DFT results

Q: What does DFT (r2SCAN) give for PbSi4C5 (space group R3m, no. 160)?
A: The formation energy is 0.2 eV/atom.

Q: What does HISS give for CrNi5 (space group P-62m) (remark: doubtful)?
A: The volume is 12 Å³/atom.

Q: What does r²SCAN+rVV10 give for Fr2Mn2Br5Cl (space group Amm2, no. 38) (remark: not the ground state; doubtful)?
A: The hole mass (harmonic mean over directions) is 1.352 m_e.

Q: What does DFT (PBEsol) give for MoCuAl4 (space group R-3m)?
A: The elastic constant C33 is 173.3 GPa, the elastic constant C44 is 80.53 GPa, the Drude plasma energy (mean over directions) is 3.934 eV, the Drude plasma energy (in the basal plane) is 3.909 eV, the Drude plasma energy (along c) is 3.984 eV and the resistivity times mean free path, ρλ (mean over directions) is 15.38 10⁻¹⁶ Ω m².